Simulation summary

According to a tunnelling model on HSE06 + spin-orbit coupling, the B-doped Si₀.₅Ge₀.₅/a-Ti₀.₅₀(Si,Ge)0.50 junction (wide sample 6, dopant on Si site 3 in layer 3, 4 neighboring Si) has a log₁₀ of contact resistivity ρc in Ω-cm² of -9.19.
According to a tunnelling model on r²SCAN (VASP, relaxed, spin orbit: False), the In-doped a-Ti₀.₃₃Si₀.₆₇/Si contact (sample 2, dopant on Si site 1 in plane 2, with 4 Si neighbors) has a log₁₀ of contact resistivity ρc in Ω-cm² of -9.11.